Computed values

[PBEsol] Nb5VC6 (P-3m1) (remark: without LO-TO splitting): highest phonon wavenumber at q = 0 (without LO–TO splitting) = 665 cm^-1
[PET-OMAD-S (machine-learned potential)] Be2HgS2Se (R3m) (remark: without LO-TO splitting): highest phonon wavenumber at q = 0 (without LO–TO splitting) = 584 cm^-1
[PBEsol] PdCaH6 (R-3m) (remark: without LO-TO splitting): highest phonon wavenumber at q = 0 (without LO–TO splitting) = 1972 cm^-1
[PBEsol] Cu3AsTe4 (I-42m) (remark: without LO-TO splitting): highest phonon wavenumber at q = 0 (without LO–TO splitting) = 196 cm^-1
[r2SCAN] vacancy-ordered double perovskite SnRb2Br6 (Fm-3m) (remark: without LO-TO splitting): highest phonon wavenumber at q = 0 (without LO–TO splitting) = 212 cm^-1
[r2SCAN+D3(BJ)-ATM] SiGeO4 (Pnc2) (remark: without LO-TO splitting): highest phonon wavenumber at q = 0 (without LO–TO splitting) = 884 cm^-1
[rVV10] Ca2BaI6 (R-3m) (remark: without LO-TO splitting): highest phonon wavenumber at q = 0 (without LO–TO splitting) = 201 cm^-1
[r2SCAN] ZrSnCl6 (R-3) (remark: without LO-TO splitting): highest phonon wavenumber at q = 0 (without LO–TO splitting) = 324 cm^-1
[LDA] Si4GeSn3 (Cmm2), (001) biaxial strain, ε = +4.5% (remark: without LO-TO splitting): highest phonon wavenumber at q = 0 (without LO–TO splitting) = 389 cm^-1
[HSE06] AlGaBa2 (R3m) (remark: without LO-TO splitting): highest phonon wavenumber at q = 0 (without LO–TO splitting) = 300 cm^-1
[N12] CuHg2InSe4 (I-42m), on the lattice of CuHg2GaSe4 (remark: without LO-TO splitting): highest phonon wavenumber at q = 0 (without LO–TO splitting) = 212 cm^-1
[PET-MAD-S 1.6 (machine-learned potential)] AlTa3C2 MAX phase, at 4 GPa (remark: without LO-TO splitting): highest phonon wavenumber at q = 0 (without LO–TO splitting) = 671 cm^-1
[HSE06] Co2B (I4/mcm), (001) biaxial strain, ε = +1.6% (remark: without LO-TO splitting): highest phonon wavenumber at q = 0 (without LO–TO splitting) = 925 cm^-1
[MACE-MPA-0 (machine-learned potential)] Cd2SeTe (P3m1) (remark: without LO-TO splitting): highest phonon wavenumber at q = 0 (without LO–TO splitting) = 172 cm^-1
[PBEsol] Ag2NbZr3 (P4/mmm) (remark: without LO-TO splitting): highest phonon wavenumber at q = 0 (without LO–TO splitting) = 215 cm^-1
[HSE06] TiMnGa (I4mm), on the lattice of VMnGa (remark: without LO-TO splitting): highest phonon wavenumber at q = 0 (without LO–TO splitting) = 379 cm^-1